crystal	system	theory	remark	result
rock-salt MgO	Ti atom occupying a Mg lattice site (Ti(Mg)), in its lowest form at each charge	HSE06	not checked against measurements	V_rel (q = +1, EF = VBM) 2.1 Å3; relaxation volume for q = +1, EF at the CBM 12.4 Å3
antipolar Pbca phase of ZrO2 with 6.25% cation-site Ga and 3.12% anion-site F substitution	stress-free, one quasi-random Zr30Ga2O62F2 cell	PBEsol	not checked against measurements	pseudocubic short-axis length 5.008 Å; bpc (apc ≤ bpc ≤ cpc) 5.070 Å; max(apc, bpc, cpc) 5.236 Å
a regular Hf-O bond near the interface of amorphous HfO2 on monolayer MoS2	2.1 Å into the amorphous HfO2 from interface 1, total charge 0, reaction: Hf-O + H2 → Hf-H + H-O	r2SCAN+rVV10 + harmonic transition-state theory	one path at one site in one model; only H's modes are counted; no tunnelling; not checked against measurements	KIE (kH/kD) of the forward reaction at 125 °C 2.5; KIE (kH/kD) of the forward reaction at 400 °C 2.1; deuterium kinetic isotope effect (kH/kD) for the backward reaction at 125 °C 2.6; deuterium kinetic isotope effect (kH/kD) for the backward reaction at 400 °C 1.9
HfF4 on dried a-SiO2, free OH density 1.4 × 10¹⁴ cm⁻², with strained, exposed Si	coverage 0.69 per nm², reacted: split into HfF2 (on O) and 2 × F (on Si), 2 Hf-F bonds opened	r2SCAN+rVV10	this method missed its lab check; one small patch, and a learned potential made the glass; the surface is metastable, as it has a lower form; other products may be lower	energy of reactive adsorption from the gas phase, negative for exothermic adsorption -4.75 eV
gadolinium-doped HfO2, monoclinic P21/c polymorph, 6.25% cation-site substitution, 1.56% of O sites vacant as compensation	clamped to the polar phase's (111) plane at +1% biaxial strain, in its own lowest orientation, one quasi-random Hf30Gd2O63 cell	r2SCAN+rVV10	the monoclinic phase is strongly distorted	volume per cation site 35.65 Å3; mean in-plane stress (tensile positive) 5.3 GPa
the reaction Ru(CO)5* → Ru(CO)4* + CO* on Al-terminated RuAl(100)	-	r2SCAN+rVV10//rev-vdW-DF2	the same calculation in rev-vdW-DF2 missed its lab check	energy barrier for the surface reaction from the adsorbed initial state 0.50 eV; apparent activation energy relative to the gas-phase reactant -1.81 eV
aqueous Ti-O scission with OH⁻ as the etching species (Ti(OH)3-OTi(OH)3 cluster for TiO2)	3 further explicit waters, etchant at 1 mol/L, hydrolysis	ωB97M-V/C-PCM//B3LYP-D4	this method missed its lab check; the metal has fewer neighbors than in many solids, so may react far more easily than its film; the metal may hold too few waters; ωB97M-V's barriers on metals are below measured ones; forms with a further bridge, which can be much lower, were left out	activation free energy at 25 °C (largest rise from the reactants or any earlier minimum) 34.0 kJ/mol; log10 of the Eyring rate constant per bond (s⁻¹) at 25 °C and 1 M etchant 6.8
silicon (100) surface in the 2×1 reconstruction with one hydrogen atom at each end of every dimer	etch step (*Si)2(*SiH)SiF + HF(g) + H2O(g) → (*Si)2SiF2 + *SiH2 + H2O(g) (HF breaking the Si-Si dimer bond, with H2O as the proton's relay; biaxially strained by -2%), 1.14 nm² cell	transition-state theory on HSE06-D3(BJ)//r2SCAN+rVV10	r2SCAN+rVV10 missed its lab check on barriers	log10 of the rate constant in s⁻¹ for reaction from the adsorbed state at 25 °C -7.1; log10 of the rate constant in s⁻¹ for reaction from the adsorbed state at 250 °C 0.7; log10 of the rate constant in s⁻¹ for reaction from the adsorbed state at 600 °C 4.7
gaseous Sn(OH)(acac)⁻	doublet, anion of: (acetylacetonato)(hydroxo)tin	ωB97X-D3(BJ)	-	zero-point vibrational energy 3.356 eV
gaseous Pt(HCOO)(CH3)2Cp	-	ωB97X-D3(BJ)	-	dipole moment 4.18 D
Si3N4(0001) (β phase, NH2: 6.0 nm⁻², NH: 6.0 nm⁻²)	Sn atom (bonded to 4 Cl, and to N of the surface) of intact adsorbed SnCl4, coverage 0.67 per nm²	r2SCAN ΔSCF on r2SCAN+rVV10 geometries	its lab check passed, but had no case like this; its calibration, in a metal, may not carry over; less sure, as electrons probably drifted into a level that the hole pulls down	EB(Sn 3d5/2) (adsorbate-free surface E_vac = 0, calibrated to one experimental line) 491.82 eV
Si(001)-(2×1) with spectator H adatoms and a single Sn atom buried directly below the reaction site	reaction Cl* + H* → HCl(g) (recombinative desorption) at neighbouring atoms of two dimers in one row (Si-Cl and Si-H), 2.36 nm² cell	transition-state theory on rev-vdW-DF2//r2SCAN+rVV10	r2SCAN+rVV10 missed its lab check on barriers; a lower path may exist; the products lie above the transition state	common logarithm of the reaction rate constant over the barrier (s⁻¹) at T = 400 °C -6.0; common logarithm of the reaction rate constant over the barrier (s⁻¹) at T = 600 °C -1.4; common logarithm of the reaction rate constant over the barrier (s⁻¹) at T = 800 °C 1.5; common logarithm of the reaction rate constant over the barrier (s⁻¹) at T = 1000 °C 3.5